{"compound": "In replacing Hf near the interface of an amorphous HfO2 layer on amorphous InGaZn4O7", "system": "6.0 Å into the amorphous HfO2 from interface 2, at a site bonded to 6 O", "method": "HISS", "remark": "one site in one model; a metastable level in HSE06; the same calculation in HSE06 missed its lab check", "transition level above valence band of amorphous InGaZn4O7 (0/-1) [eV]": 1.78}
{"compound": "extra N atom at an interstitial site near the amorphous Al2O3/amorphous InGaZn4O7 interface", "system": "1.7 Å into the amorphous InGaZn4O7 from interface 1, bonded to 1 Al + 2 O at charge +3, bonded to 1 O + 3 Zn at charge -1", "method": "DFT-r2SCAN", "remark": "one site in one model; the glass itself may hold the carrier; not converged with the cell's size; its depth differs with its charge; the same calculation in HSE06 missed its lab check", "transition level above valence band of amorphous InGaZn4O7 (+3/+2) [eV]": 0.39}